Q: What does DFT-PBE give for the (11-20) facet of In2CO [P3m1] (3.7 Å thick layer)?
A: The nearest-neighbor distance averaged over all atoms is 2.108 angstrom, the film thickness (nucleus to nucleus) is 2.673 angstrom and the smallest interatomic separation is 2.089 angstrom.

Q: What does DFT-PBE give for the (010) surface of WMoSi4 [P21/m] (6.8 Å film)?
A: The nearest-neighbor distance averaged over all atoms is 2.559 angstrom, the film thickness (nucleus to nucleus) is 4.615 angstrom and the smallest interatomic separation is 2.524 angstrom.

Q: What does r2SCAN+D3(BJ) give for a freestanding sheet of Tl2O (thallium(I) oxide) [R-3m] (3-layer-thick film)?
A: The nearest-neighbor distance averaged over all atoms is 2.533 angstrom, the out-of-plane distance between the outermost atoms is 15.93 angstrom and the mean interlayer spacing ⟨d⟩ is 6.444 angstrom.

Q: What does DFT-PBE give for the (110) surface of NiSi2 [Fm-3m] (5.8 Å film)?
A: The nearest-neighbor distance averaged over all atoms is 2.338 angstrom, the film thickness (nucleus to nucleus) is 3.993 angstrom and the smallest interatomic separation is 2.315 angstrom.

Task: estimate the DFT-PBEsol result for the (11-20) facet of Ga3AlPAs3 [R3m] (6.0 Å thick layer).
Answer: nearest-neighbor distance averaged over all atoms 2.406 angstrom, film thickness (nucleus to nucleus) 4.509 angstrom and smallest interatomic separation 2.323 angstrom

Task: estimate the PBE+D3(BJ) result for a sheet of InGaSe2 [P3m1] (4 layers).
Answer: nearest-neighbor distance averaged over all atoms 2.571 angstrom, out-of-plane distance between the outermost atoms 29.53 angstrom and mean interlayer spacing ⟨d⟩ 8.136 angstrom

Task: estimate the DFT (LDA) result for the (0001) facet of rhombohedral bismuth (3.8 Å thick layer).
Answer: nearest-neighbor distance averaged over all atoms 3.054 angstrom, film thickness (nucleus to nucleus) 1.604 angstrom and smallest interatomic separation 3.054 angstrom

Task: estimate the DFT-PBE result for the (0001) facet of 4H hexagonal silver (12.1 Å thick layer).
Answer: nearest-neighbor distance averaged over all atoms 2.919 angstrom, film thickness (nucleus to nucleus) 9.647 angstrom and smallest interatomic separation 2.919 angstrom

Task: estimate the DFT-PBEsol result for the (110) surface of tetragonal LaC2 [I4/mmm] (5.5 Å film).
Answer: nearest-neighbor distance averaged over all atoms 1.738 angstrom, film thickness (nucleus to nucleus) 2.751 angstrom and smallest interatomic separation 1.299 angstrom

Task: estimate the DFT-PBEsol result for the (001) facet of tetragonal tungsten disilicide [I4/mmm] (15.6 Å thick layer).
Answer: nearest-neighbor distance averaged over all atoms 2.567 angstrom, film thickness (nucleus to nucleus) 14.20 angstrom and smallest interatomic separation 2.533 angstrom

Q: What does DFT (LDA) give for Na2TaNbO6 [R3] (remark: doubtful)?
A: The nearest-neighbor distance averaged over all atoms is 2.002 angstrom.

Task: estimate the DFT-PBEsol result for the (110) facet of CoCuAl [F-43m] (9.7 Å thick layer).
Answer: nearest-neighbor distance averaged over all atoms 2.335 angstrom, film thickness (nucleus to nucleus) 8.528 angstrom and smallest interatomic separation 2.271 angstrom

Q: What does DFT (r2SCAN) give for the (001) facet of SrSi2 (strontium disilicide) [P4_332] (6.6 Å thick layer)?
A: The nearest-neighbor distance averaged over all atoms is 2.627 angstrom, the film thickness (nucleus to nucleus) is 5.197 angstrom and the smallest interatomic separation is 2.336 angstrom.

Q: What does DFT (r2SCAN) give for the (10-10) facet of wurtzite zinc oxide [P6_3mc] (5.6 Å thick layer)?
A: The nearest-neighbor distance averaged over all atoms is 1.877 angstrom, the film thickness (nucleus to nucleus) is 3.802 angstrom and the smallest interatomic separation is 1.856 angstrom.

Task: estimate the DFT-PBE result for a (100) slab of W3Mo2 (thickness ≈ 13 Å, indexed as {211} in the underlying cubic cell, Ta substituted for the outermost W).
Answer: nearest-neighbor distance averaged over all atoms 2.703 angstrom, out-of-plane distance between the outermost atoms 11.50 angstrom and nearest-neighbor distance between a substituted site and the rest of the film 2.655 angstrom

Q: What does DFT-PBEsol give for the (010) facet of HfTiN [Cmmm] (14.9 Å thick layer)?
A: The nearest-neighbor distance averaged over all atoms is 2.114 angstrom, the film thickness (nucleus to nucleus) is 14.03 angstrom and the smallest interatomic separation is 2.069 angstrom.

Q: What does DFT-PBEsol give for the (0001) facet of Au2Cu [P-3m1] (19.8 Å thick layer)?
A: The nearest-neighbor distance averaged over all atoms is 2.653 angstrom, the film thickness (nucleus to nucleus) is 17.50 angstrom and the smallest interatomic separation is 2.650 angstrom.

Task: estimate the PBE+D3(BJ) result for a freestanding sheet of Sb2S3 (antimony trisulfide) [C2/m] (2-layer-thick film).
Answer: nearest-neighbor distance averaged over all atoms 2.508 angstrom, out-of-plane distance between the outermost atoms 15.63 angstrom and mean interlayer spacing ⟨d⟩ 9.010 angstrom

Task: estimate the DFT-PBEsol result for a sheet of In3Al2GaS6.
Answer: nearest-neighbor distance averaged over all atoms 2.411 angstrom, out-of-plane distance between the outermost atoms 4.941 angstrom, cell parameter a 6.386 angstrom, average distance between Ga and its 4 nearest neighbours 2.461 angstrom and average distance between Al and its 4 nearest neighbours 2.417 angstrom

Task: estimate the DFT-PBEsol result for the (100) facet of C54-titanium disilicide (4.8 Å thick layer).
Answer: nearest-neighbor distance averaged over all atoms 2.449 angstrom, film thickness (nucleus to nucleus) 3.455 angstrom and smallest interatomic separation 2.428 angstrom

Q: What does DFT-PBE give for the (11-20) surface of MgGeN2 [P3m1] (4.9 Å film)?
A: The nearest-neighbor distance averaged over all atoms is 1.863 angstrom, the film thickness (nucleus to nucleus) is 3.533 angstrom and the smallest interatomic separation is 1.746 angstrom.

Q: What does DFT-PBE give for the (11-20) surface of Y2OTe2 [P-6m2] (6.0 Å film)?
A: The nearest-neighbor distance averaged over all atoms is 2.599 angstrom, the film thickness (nucleus to nucleus) is 4.704 angstrom and the smallest interatomic separation is 2.001 angstrom.

Task: estimate the DFT-PBE result for the (010) facet of HfTi3N4 [C2/m] (6.1 Å thick layer).
Answer: nearest-neighbor distance averaged over all atoms 2.023 angstrom, film thickness (nucleus to nucleus) 4.587 angstrom and smallest interatomic separation 1.960 angstrom

Task: estimate the DFT-PBE result for the (110) surface of rock-salt TiN [Fm-3m] (9.0 Å film).
Answer: nearest-neighbor distance averaged over all atoms 2.053 angstrom, film thickness (nucleus to nucleus) 7.464 angstrom and smallest interatomic separation 1.998 angstrom

Task: estimate the DFT-PBEsol result for the (11-20) surface of CuNbO3 [R-3c] (7.7 Å film).
Answer: nearest-neighbor distance averaged over all atoms 1.871 angstrom, film thickness (nucleus to nucleus) 7.552 angstrom and smallest interatomic separation 1.794 angstrom

Task: estimate the rev-vdW-DF2 result for a freestanding sheet of 2H-tungsten disulfide (2-layer-thick film).
Answer: nearest-neighbor distance averaged over all atoms 2.417 angstrom, out-of-plane distance between the outermost atoms 9.385 angstrom and mean interlayer spacing ⟨d⟩ 6.229 angstrom

Task: estimate the DFT-PBEsol result for the (11-20) facet of RuRh [R-3m] (6.7 Å thick layer).
Answer: nearest-neighbor distance averaged over all atoms 2.545 angstrom, film thickness (nucleus to nucleus) 5.143 angstrom and smallest interatomic separation 2.495 angstrom

Task: estimate the DFT-PBEsol result for the (11-20) facet of Ti (titanium) [P6/mmm] (9.0 Å thick layer).
Answer: nearest-neighbor distance averaged over all atoms 2.636 angstrom, film thickness (nucleus to nucleus) 6.684 angstrom and smallest interatomic separation 2.555 angstrom

Q: What does DFT-PBEsol give for the (010) facet of WMo [Cmmm] (4.4 Å thick layer)?
A: The nearest-neighbor distance averaged over all atoms is 2.564 angstrom, the film thickness (nucleus to nucleus) is 2.027 angstrom and the smallest interatomic separation is 2.564 angstrom.

Task: estimate the DFT-PBE result for the (101) facet of KFe2As2 [I4/mmm] (3.6 Å thick layer).
Answer: nearest-neighbor distance averaged over all atoms 2.539 angstrom, film thickness (nucleus to nucleus) 2.660 angstrom and smallest interatomic separation 2.327 angstrom

Task: estimate the DFT-PBE result for the (100) facet of α-PbO2-type tin dioxide [Pbcn] (4.8 Å thick layer).
Answer: nearest-neighbor distance averaged over all atoms 2.004 angstrom, film thickness (nucleus to nucleus) 4.616 angstrom and smallest interatomic separation 1.983 angstrom

Task: estimate the DFT-PBEsol result for the (11-20) facet of TiCrC2 [R-3m] (8.8 Å thick layer) (remark: doubtful).
Answer: nearest-neighbor distance averaged over all atoms 1.982 angstrom, film thickness (nucleus to nucleus) 7.486 angstrom and smallest interatomic separation 1.858 angstrom